{"compound": "clean W(110)", "system": "reaction Hf(NMe2)4 → C8H23HfN4* + H* (by C-H scission; Hf(NMe2)4 = tetrakis(dimethylamido)hafnium) at a full inhibitor layer of trimethoxy(phenyl)silane (bound by SiPh(OMe)3 → SiC9H13O3* + ½ H2; 1.3 per nm²), less one molecule per cell,, in-plane cell area 1.48 nm²", "method": "optB88-vdW//r²SCAN+rVV10", "remark": "not checked against measurements", "transition-state energy referenced to the reactants at infinite separation [eV]": -2.04, "activation energy E_a referenced to the adsorbed state [eV]": 0.46, "ΔE_TS, inhibited minus uninhibited surface, each at its best site [eV]": 0.89, "E(adsorbed products) − E(separated reactants) [eV]": -3.34}
{"compound": "clean Mo(110)", "system": "reaction [C4H9S]* + HfCl4 → Cl* + [C4H9S]HfCl3 at a full inhibitor layer of butanethiol (bound by BuSH → C4H9S* + ½ H2; 5.9 per nm²), in-plane cell area 1.54 nm²", "method": "rev-vdW-DF2//r²SCAN+rVV10", "remark": "not checked against measurements; from a constrained structure, not a true saddle; the top may be a constrained point on the way into the layer", "transition-state energy referenced to the reactants at infinite separation [eV]": 2.98}
{"compound": "amorphous Ta₂O₅ film surface with an areal OH density of 4.7/nm²", "system": "reaction O-H* + MoO2Cl2 → O-MoO2Cl* + HCl at a full inhibitor layer of trimethoxy(propyl)silane (bound by Si(nPr)(OMe)3 + H* → SiC5H13O2* + CH4O; 1.6 per nm²), less one molecule per cell,, in-plane cell area 1.27 nm²", "method": "ωB97M-V//r²SCAN+rVV10", "remark": "not checked against measurements; an unconfirmed saddle; one patch of a glass that a learned potential made; the slab has a lower form", "transition-state energy referenced to the reactants at infinite separation [eV]": -0.54, "activation energy E_a referenced to the adsorbed state [eV]": 0.66, "ΔE_TS, inhibited minus uninhibited surface, each at its best site [eV]": 0.57}
{"compound": "clean Co(0001)", "system": "reaction CoCp2 → Co(C5H5)* + C5H5* (CoCp2 = bis(cyclopentadienyl)cobalt) at a full inhibitor layer of aniline (bound by aniline → C6H6N* + ½ H2; 2.0 per nm²), in-plane cell area 1.47 nm²", "method": "r²SCAN+rVV10", "remark": "not checked against measurements; a surface atom is drawn up, over an unknown barrier; from a constrained structure, not a true saddle; the true top may be higher", "transition-state energy referenced to the reactants at infinite separation [eV]": 1.68, "activation energy E_a referenced to the adsorbed state [eV]": 2.41, "ΔE_TS, inhibited minus uninhibited surface, each at its best site [eV]": 2.86}
{"compound": "a-SiBCN (8 at.% H, Si₂₈B₂₄N₅₄C₈H₁₀ supercell)", "system": "reaction B-N + HF → B-F + H-N of one molecule with one B-N bond, at one 1.45 Å bond picked for a low transition state and for a low product, with the attacked B bonded to 3 N, and the leaving N to 1 H and 2 B at angles of 104° and 118° to the bond", "method": "r²SCAN on r²SCAN+rVV10 geometries", "remark": "barely checked against measurements; the glass is a bond-switching model; this glass's gap and easiest reactions may be those of defects; probably about 0.2 eV too low, to judge by coupled cluster on molecules; the highest of 2 saddles; the attacked bond doesn't fully break", "relative TS energy ΔE_TS (w.r.t. the gas-phase reactant and guest-free glass) [eV]": -0.44, "energy barrier relative to the most stable pre-reaction complex at the bond [eV]": 0.13}
{"compound": "vitreous La₂Si₂O₇", "system": "reaction La-O + H2O → La-OH + H-O of one molecule with one La-O bond, for one 2.75 Å bond chosen for a low-energy transition state, attacked La bonded to 8 O, leaving O bonded to 1 Si and 2 La at 92° and 98° to that bond", "method": "r²SCAN on r²SCAN+rVV10 geometries", "remark": "barely checked against measurements; a learned potential made the glass; other bonds change too; probably about 0.2 eV too low, to judge by coupled cluster on molecules; the search is unsure in glasses with a metal; the attacked bond doesn't fully break; the product is barely a minimum", "relative TS energy ΔE_TS (w.r.t. the gas-phase reactant and guest-free glass) [eV]": -0.52, "energy barrier relative to the most stable pre-reaction complex at the bond [eV]": 0.14}
{"compound": "amorphous Al₂O₃ film surface with an areal OH density of 7.2/nm²", "system": "reaction Hf(NO3)4 → Hf(NO3)3* + NO3*, in-plane cell area 1.11 nm²", "method": "rev-vdW-DF2//r²SCAN+rVV10", "remark": "r2SCAN+rVV10 missed its lab check on barriers; a lower path may exist; one patch of a glass that a learned potential made; other bonds change too; the slab has a lower form", "transition-state energy referenced to the reactants at infinite separation [eV]": -0.29}
{"compound": "vitreous GeO₂", "system": "reaction Ge-O + H2 → Ge-H + H-O of one molecule with one Ge-O bond, single typical site: bond length 1.76 Å, Ge under attack with 4 O neighbors, departing O with 2 Ge neighbors and a bond angle of 126°", "method": "PBE0-D3(BJ) on r²SCAN+rVV10 geometries", "remark": "barely checked against measurements; a learned potential made the glass; probably about 0.2 eV too low, to judge by coupled cluster on molecules; reducing the cations instead may be far more favourable", "relative TS energy ΔE_TS (w.r.t. the gas-phase reactant and guest-free glass) [eV]": 2.07, "energy barrier relative to the most stable pre-reaction complex at the bond [eV]": 2.17}
{"compound": "a-Si₃N₄ surface bearing 4.3 NH₂ groups and 4.3 NH groups per nm²", "system": "reaction [C4H7O2]* + Ru(tmm)(CO)3 → [C4H7O2]Ru(tmm)(CO)2* + CO (Ru(tmm)(CO)3 = tricarbonyl(trimethylenemethane)ruthenium) at a full inhibitor layer of butanoic acid (bound by nPrCOOH + NH2* → C4H7O2* + NH3; 4.3 per nm²), in-plane cell area 1.16 nm²", "method": "optB88-vdW//r²SCAN+rVV10", "remark": "not checked against measurements; its edge-sharing tetrahedra may be unusually reactive; one patch of a glass that a learned potential made; the slab has a lower form", "transition-state energy referenced to the reactants at infinite separation [eV]": 1.50, "activation energy E_a referenced to the adsorbed state [eV]": 2.27, "E(adsorbed products) − E(separated reactants) [eV]": 1.47, "reaction energy from the separated reactants to the separated products [eV]": 1.33}
{"compound": "a-SiN:H with 20 at.% H (Si₄₄N₆₂H₂₆ model)", "system": "reaction Si-H + H2O → Si-OH + H2 of one molecule with one Si-H bond, one site selected for low TS energy, d(Si–H) = 1.48 Å, attacked Si with 1 H and 3 N neighbors, leaving H with 1 Si", "method": "rev-vdW-DF2 on r²SCAN+rVV10 geometries", "remark": "barely checked against measurements; the glass is a bond-switching model; other bonds change too; probably about 0.2 eV too low, to judge by coupled cluster on molecules", "relative TS energy ΔE_TS (w.r.t. the gas-phase reactant and guest-free glass) [eV]": 1.03, "energy barrier relative to the most stable pre-reaction complex at the bond [eV]": 1.81}
{"compound": "clean TiN(100)", "system": "reaction [C4H9O3P]H* + Ru(EtCp)2 → [C4H9O3P]Ru(EtCp)* + EtCpH (Ru(EtCp)2 = bis(ethylcyclopentadienyl)ruthenium) at a full inhibitor layer of butylphosphonic acid (bound by BuPO3H2 → PC4H10O3* + ½ H2; 5.6 per nm²), in-plane cell area 1.78 nm²", "method": "r²SCAN+rVV10", "remark": "not checked against measurements; from a constrained structure, not a true saddle", "transition-state energy referenced to the reactants at infinite separation [eV]": 8.85}
{"compound": "Si0.5Ge0.5(100)-(2×1), with one Cl on each dimer atom", "system": "etch step (*Ge)GeCl3 + Cl(g) → *Ge• + GeCl4(g) (Cl• breaking the last Ge-Ge back bond; once the site has reacted with 2 Cl2), at a site where one Ge atom starts bonded to Cl at 2.17, Cl at 2.17, Cl at 2.18, Ge at 2.57 Å, 1.22 nm² cell", "method": "RPBE//r²SCAN+rVV10", "remark": "r2SCAN+rVV10 missed its lab check on barriers; a lower path may exist; includes the strain of a crowded layer; one random arrangement of the alloy; semilocal DFT tends to lower or remove radicals' barriers; without the halogen atom's spin-orbit coupling", "energy of the TS referenced to the separated reactants [eV]": 0.28}